Computed values

With r²SCAN, we obtain for Sr$_2$Cu$_2$Al intermetallic (space group R-3m, no. 166) (+1.2% equibiaxial strain in (0001)) a strain perpendicular to the (0001) plane of -0.015 %.
With HSE06, we obtain for Pb$_3$CdTe$_4$ (lead cadmium telluride) (space group R-3m, no. 166) (-1.2% equibiaxial strain in (0001)) a strain perpendicular to the (0001) plane of 1.259 %.
With r2SCAN+D3(BJ), we obtain for Zr2Pt2Se5Te3 (space group P3m1) (-1.2% biaxial strain in the (0001) plane) a strain perpendicular to the (0001) plane of 1.270 %.
Calculations on Ni$_3$Co intermetallic (space group P6$_3$/mmc, no. 194) (+1.2% equibiaxial strain in (0001)) with PBEsol yield a strain perpendicular to the (0001) plane of -0.818 %.
With r2SCAN+D3(BJ), we obtain for Pt2Se3 (space group R-3m) (-1% biaxial strain in the (0001) plane) a strain perpendicular to the (0001) plane of 1.574 %.
With r2SCAN+D3(BJ), we obtain for HfNbPtS$_6$ (hafnium niobium platinum sulfide) (space group P3m1, no. 156) (-3% equibiaxial strain in (0001)) a strain perpendicular to the (0001) plane of 2.099 %.
With r²SCAN, we obtain for K$_2$Li$_2$SrP$_2$ (potassium lithium strontium phosphide) (space group R-3m, no. 166) (-2% equibiaxial strain in (0001)) a strain perpendicular to the (0001) plane of 5.063 %.
Calculations on barium aluminate (BaAl$_2$O$_4$) (space group P6$_3$22, no. 182) (-1.2% equibiaxial strain in (0001)) with HSE06 yield a strain perpendicular to the (0001) plane of 0.526 %.
With HSE06, we obtain for Bi2S3 (space group P31c) (-1.6% biaxial strain in the (0001) plane) a strain perpendicular to the (0001) plane of 0.278 %.
Calculations on ScGe$_2$SbTe$_5$ (space group P3m1, no. 156) (-2% equibiaxial strain in (0001)) with r2SCAN+rVV10 yield a strain perpendicular to the (0001) plane of 1.481 %.
With r²SCAN, we obtain for Zn8S5Se2Te (space group P3m1) (-1.5% biaxial strain in the (0001) plane) a strain perpendicular to the (0001) plane of 0.900 %.
With r²SCAN, we obtain for Co$_2$AlSi$_2$ (cobalt aluminum silicide) (space group P-3m1, no. 164) (-1% equibiaxial strain in (0001)) a strain perpendicular to the (0001) plane of 0.533 %.